First-principles data

When Zn4S3Te [I-42m] is calculated with r²SCAN+D4, the average ε_∞ is 6.096, the static refractive index n(0) averaged over directions is 2.469 and the double refraction (n_e − n_o) is 0.010.
We ran PBEsol on magnesium copper hafnium telluride (MgCu₂HfTe₄) [No. 121] (remark: doubtful) and found that its average ε_∞ is 10.21 and its static refractive index n(0) averaged over directions is 3.195.
When Sr2SnO4 [Cmce] is calculated with PBEsol, the average ε_∞ is 4.001 and the static refractive index n(0) averaged over directions is 2.000.
We ran PBEsol on barium indium oxide (BaIn₂O₄) [No. 182] and found that its average ε_∞ is 4.221 and its static refractive index n(0) averaged over directions is 2.054.